PBEsol on r2SCAN geometries run on p(2×2)-reconstructed clean Si(100) with buckled dimers, one impact of a neutral 50 eV Kr atom, normally incident on a substrate at 0 K, aimed 0.1 Å off the outermost silicon atom, along a line 0.10 Å from top-layer silicon and 1.82 Å from silicon 1.4 Å beneath the top (remark: not checked against measurements; the slab is thin for this impact; not converged with the k-mesh; one trajectory, not a mean) finished: permanent energy change from the Kr impact (relaxed slab with the Kr and any ejected species at rest, vs. untouched slab and free projectile) = 10.03 eV
DD-PBE0 on HSE06 geometries run on rutile tin(IV) oxide, substitutional Ta on the Sn site next to substitutional Zn on the Sn site, 0 charge state, S = 1/2, symmetry close to Cs finished: N↑ − N↓ summed over all O atoms = 1.02 electrons, N↑ − N↓ summed over all Sn atoms = -0.01 electrons, N↑ − N↓ summed over all Ta atoms = 0.00 electrons, N↑ − N↓ summed over all Zn atoms = 0.00 electrons
r2SCAN run on amorphous Ga-Zn-O with Ga:Zn = 1:1, Ga atom (bonded to 4 O; 2.99 Å from the defect) at interstitial H (charge -1; as H on metal; nearest metals Zn at 1.6 Å, Zn at 1.6 Å, Ga at 2.7 Å, Ga at 3.0 Å and Ga at 3.4 Å) (remark: such values missed their lab check; a learned potential made the glass; usually not the lowest form at this charge; includes a lasting rearrangement of the glass) finished: ⁷¹Ga quadrupolar coupling constant C_Q = 17.2 MHz, quadrupole asymmetry parameter η = 0.71
transition-state theory with Eckart tunneling on ωB97M-V//ωB97X-D3(BJ) run on gas-phase abstraction Ta((CH3)3CN)(N(CH3)2)3 + CH3 → Ta((CH3)3CN)(CH3NCH2)(N(CH3)2)2 + CH4 (remark: not checked against measurements) finished: log10 of the bimolecular rate constant in cm³/(molecule·s) at 100 °C (high-pressure limit) = -17.3, log10 of the bimolecular rate constant in cm³/(molecule·s) at 200 °C (high-pressure limit) = -16.5, log10 of the bimolecular rate constant in cm³/(molecule·s) at 300 °C (high-pressure limit) = -15.9, log10 of the bimolecular rate constant in cm³/(molecule·s) at 400 °C (high-pressure limit) = -15.4
r2SCAN+rVV10 run on surface-fluorinated monoclinic HfO₂(-111) (F coverage: 18.3 atoms/nm²), ligand transfer F* + PCl3 → Cl* + PFCl2, which hands Cl to a top Hf atom (originally bonded to 5 F and 3 O), cell area 1.31 nm² (remark: the starting site has a lower form; the surface is metastable, as it has a lower form) finished: change in zero-point energy from the adsorbed state to the transition state = -0.02 eV, zero-point energy correction to the transition-state energy, relative to the separated reactants = 0.01 eV, ZPVE correction to the adsorption energy before reaction = 0.03 eV
transition-state theory on RPBE with PBEsol's prefactor run on single Zr atom adsorbed on Mo(100) (remark: the same calculation in r2SCAN+rVV10 missed its lab check on barriers) finished: rate constant k_hop(25 °C) per path, easiest direction = 0.069 s⁻¹, rate constant k_hop(100 °C) per path, easiest direction = 38 s⁻¹, rate constant k_hop(250 °C) per path, easiest direction = 50000 s⁻¹, rate constant k_hop(400 °C) per path, easiest direction = 2.7e+06 s⁻¹
LAK on r2SCAN geometries run on a-In–Ga–Zn–O with cation ratio In:Ga:Zn = 1:3:2, O atom (bonded to 1 In, 1 Ga and 2 Zn; 3.02 Å from the defect) at interstitial H (charge +1; as a hydroxyl; nearest metals Ga at 2.4 Å, Ga at 2.5 Å, Ga at 2.5 Å, Zn at 2.6 Å and In at 3.1 Å) (remark: such values missed their lab check; a learned potential made the glass) finished: ¹⁷O quadrupolar coupling constant C_Q = 2.09 MHz
HSE06-D3(BJ) on r2SCAN+rVV10 geometries run on one Ne atom on free-standing graphene with a trivacancy (remark: r2SCAN+rVV10 missed its lab check on the few such cases measured; partly strain, at r2SCAN+rVV10's lattice constant) finished: permeation TS energy (gas-phase reference) = 2.85 eV
r2SCAN run on aluminium nitride, substitutional S on the N site next to an Al-site vacancy, lowest-energy configuration for each charge state (remark: not checked against measurements) finished: algebraically smallest eigenvalue of P_ij, the elastic dipole tensor, in the 0 charge state (positive if the crystal expands) = 10.3 eV, intermediate eigenvalue of the elastic dipole tensor in charge state 0 (positive for lattice expansion) = 14.1 eV, maximum eigenvalue of the elastic dipole tensor P_ij for q = 0 (positive = expansive) = 16.9 eV
HSEsol run on magnesium monoxide, substitutional Al on the Mg site next to a Mg-site vacancy, lowest-energy configuration for each charge state (remark: not checked against measurements) finished: relaxation volume at charge -1, Fermi level at the top of the valence band = -2.3 Å^3, defect relaxation volume in charge state -1 at E_F = E_CBM = -12.4 Å^3, biaxial strain coefficient of the defect formation energy ((001) plane, tensile positive), lowest value over all orientations, charge state -1, Fermi energy at the valence-band edge = 29 meV/%, biaxial strain coefficient of the defect formation energy ((001) plane, tensile positive), highest value over all orientations, charge state -1, Fermi energy at the valence-band edge = 44 meV/%, lowest slope of formation energy vs. tensile strain among defect orientations, uniaxial stress along [110], charge -1, Fermi level at the valence band maximum = 6 meV/%, max ∂E_form/∂ε for [110] uniaxial stress, tension positive, maximum taken over orientations, charge state q = -1, ε_F = VBM = 35 meV/%
transition-state theory on r2SCAN+rVV10 run on lone Co adatom at a square-microfaceted A step on Re(0001) (remark: this method missed its lab check on barriers; functionals disagree on its spin) finished: jump rate per path parallel to the step at its foot, 25 °C = 0.30 s⁻¹, jump rate per path parallel to the step at its foot, 100 °C = 140 s⁻¹, jump rate per path parallel to the step at its foot, 250 °C = 150000 s⁻¹, jump rate per path parallel to the step at its foot, 400 °C = 7.3e+06 s⁻¹
rev-vdW-DF2 run on the reaction SiF4* → SiF3* + F* on Si-terminated HfSi(210) (axes b < c < a) (remark: this method missed its lab check; DFT didn't follow the whole path) finished: activation energy from the adsorbed reactant = 0.15 eV, saddle-point energy with respect to the gaseous reactant = -0.22 eV
r2SCAN+rVV10 run on hydroxylated (101) surface of α-cristobalite SiO₂, 4.9 OH nm⁻², all single silanols, reaction O-H* + Ni(dmap)2 → O-Ni(dmap)* + Hdmap (first ligand exchange; dmap = 1-dimethylamino-2-propoxo), surface supercell of 1.63 nm² (remark: this method missed its lab check on barriers; a lower path may exist; a spin crossing wasn't calculated) finished: activation energy from the adsorbed state = 0.34 eV, energy of the transition state above the separated reactants = -1.46 eV, backward barrier from the adsorbed products = 0.21 eV, effective energy barrier including the desorption step (largest climb from any state to any later state) = 1.70 eV
r2SCAN run on amorphous In-Zn oxide (In:Zn = 1:2), O atom (bonded to 1 In and 3 Zn; 2.88 Å from the defect) at an O vacancy (charge +2; the missing O was bonded to 4 Zn; nearest metals Zn at 2.0 Å, Zn at 2.1 Å, Zn at 2.3 Å, Zn at 2.5 Å and Zn at 3.5 Å) (remark: such values missed their lab check; a learned potential made the glass; includes a lasting rearrangement of the glass) finished: ¹⁷O quadrupolar coupling constant C_Q = 1.70 MHz, quadrupole asymmetry parameter η = 0.24
r2SCAN+rVV10 + harmonic transition-state theory on rescaled r2SCAN geometries and vibrations run on OsAl [Pm-3m], diffusion of interstitial P, PH₃/H₂ atmosphere at 1 bar per gas, treated as a dilute solid solution with no compound precipitation (remark: not checked against measurements) finished: common logarithm of the permeability coefficient in atoms per metre per second at 100 °C = -31.5, common logarithm of the permeability coefficient in atoms per metre per second at 400 °C = -7.1, common logarithm of the permeability coefficient in atoms per metre per second at 800 °C = 4.3
HSE06 (relaxed in HSE06) + transition-state theory with r2SCAN prefactors run on H interstitial in amorphous In-Ga-Zn-O (In:Ga:Zn = 5:1:6), structure 2, 162 atoms per cell (remark: a learned potential made the glass; the activation energy is too high, to judge by measurements) finished: log10 of the diffusion pre-exponential factor D_0 in cm²/s, charge state +1, 100 to 400 °C = -2.1